* Mo at the Σ5 (210)[001] symmetric tilt grain boundary in fcc Rh, substituting on the most open Rh site, one solute atom per 0.81 nm²: r²SCAN (remark: this method missed its lab check) impurity segregation energy with respect to the substitutional position in bulk Rh (negative = attractive) 0.42 eV